PBE+D3(BJ) run on Sb2S3, sheet finished: electron affinity (EA) = 4.28 eV
HSE06@PBE run on Cd2AsPSe6 (#146), atomically thin sheet, N = 4 layers finished: electron affinity (EA) = 4.67 eV
PBEsol+D3(BJ) run on (010) MgBe3O4 surface (#8), 4.3 Å thick finished: electron affinity (EA) = 2.05 eV
HSE06@PBE run on MoSSe (#8), atomically thin sheet, N = 3 layers (remark: doubtful) finished: electron affinity (EA) = 3.85 eV
GGA-PBEsol run on Al2GeSiO7 (Cm), (010) surface, 3.9 Å film (remark: doubtful: the cell's symmetry or starting geometry may have kept it from a lower structure) finished: electron affinity (EA) = 4.52 eV
PBE+D3(BJ) run on TaWS4 (#8), atomically thin sheet, number of layers: 1 finished: electron affinity (EA) = 5.60 eV
DFT-LDA run on (11-20) HgZnTe2 surface (#160), 6.7 Å thick finished: electron affinity (EA) = 3.95 eV
GGA-PBEsol run on (001) Cu4TiS4 surface (#121), 21.4 Å thick finished: electron affinity (EA) = 4.66 eV
r²SCAN run on (11-20) w-BN surface (#186), 7.6 Å thick finished: electron affinity (EA) = 2.33 eV; vs experimental value: BN (cubic, F-43m): electron affinity -0.3 eV
PBE+D3 run on Hg5STe4 (Imm2), (100) surface, 6.8 Å film finished: electron affinity (EA) = 3.81 eV
GGA-PBE run on (110) HfZrO4 surface (#88), 7.1 Å thick finished: electron affinity (EA) = 2.22 eV
GGA-PBE run on (010) Bi2Sb2Te5Se surface (#8), 8.6 Å thick finished: electron affinity (EA) = 4.03 eV
GGA-PBEsol run on (001) Mg2ZnO3 surface (#71), 13.5 Å thick finished: electron affinity (EA) = 2.92 eV
PBE+D3(BJ) run on Bi3SbTe6 (#8), atomically thin sheet, N = 2 layers (remark: doubtful) finished: electron affinity (EA) = 4.36 eV
DFT-LDA run on (100) In2GaSb3 surface (#119), 4.5 Å thick finished: electron affinity (EA) = 4.04 eV
r2SCAN+D3(BJ) run on SnSSe (#6), atomically thin sheet, N = 2 layers finished: electron affinity (EA) = 5.26 eV
GGA-PBEsol run on Rb4PdPtC4 (C2/m), (010) surface, 8.0 Å film finished: electron affinity (EA) = 1.82 eV
GGA-PBE run on LiCl, (110) slab, t ≈ 7 Å, outermost Li atoms replaced with Ag finished: electron affinity (EA) = 4.02 eV
HSE run on (11-20) Al2CTe surface (#160), 5.4 Å thick (remark: doubtful: the step to a band edge, which was taken from another method's bands, may not hold here) finished: electron affinity (EA) = 3.98 eV
HSE run on (010) Al4PAsSb2 surface (#8), 6.2 Å thick (remark: doubtful: the step to a band edge, which was taken from another method's bands, may not hold here) finished: electron affinity (EA) = 4.81 eV
r2SCAN+rVV10 run on (010) LiCoF4 surface (#14), 4.8 Å thick (remark: not the ground state) finished: electron affinity (EA) = 7.07 eV
HSE run on Hf2ZrSnSe8, atomically thin sheet (remark: doubtful: the k-points may have missed a band edge, or a crossing of bands) finished: electron affinity (EA) = 6.19 eV
PBEsol+D3(BJ) run on (10-10) AlN surface, 8.1 Å thick finished: electron affinity (EA) = 3.10 eV; vs experimental value: AlN (P63mc): electron affinity 1.9 eV
HSEsol run on (11-20) SnSi5 surface (#156), d_slab = 4.0 Å, hydrogen termination finished: electron affinity (EA) = 2.81 eV
GGA-PBEsol run on KNaH2 (P4/mmm), (110) surface, 15.4 Å film finished: electron affinity (EA) = 1.09 eV
r²SCAN run on (11-20) In2Ga2AlP5 surface (#160), 8.0 Å thick finished: electron affinity (EA) = 3.98 eV
revPBE run on Mo3SSe3Te2, neutral Mo vacancy (next to 2 S, 2 Se and 2 Te) in a sheet, 27-atom cell (remark: doubtful: the k-points may have missed a band edge, or a crossing of bands) finished: electron affinity (EA) = 4.72 eV
vdW-DF-C09 run on (0001) 4H-Ge surface (#194), d_slab = 6.6 Å, hydrogen termination finished: electron affinity (EA) = 3.81 eV
GGA-PBEsol run on (110) TiPdSi surface (#216), 4.1 Å thick finished: electron affinity (EA) = 4.12 eV
HSE06@PBE run on SiO2, (100) slab, t ≈ 8 Å, outermost O atoms replaced with S finished: electron affinity (EA) = 3.27 eV
GGA-PBE run on Ga2TeSe, neutral Te vacancy (site 3 of 3) in a sheet, 36-atom cell (remark: doubtful) finished: electron affinity (EA) = 4.13 eV
BLYP run on (10-10) wurtzite AlP surface, 13.4 Å thick finished: electron affinity (EA) = 3.58 eV